When Co3Ir (space group Pm-3m) is calculated with DFT-r2SCAN (remark: doubtful), the mean atomic volume is 12.1 Å^3/atom.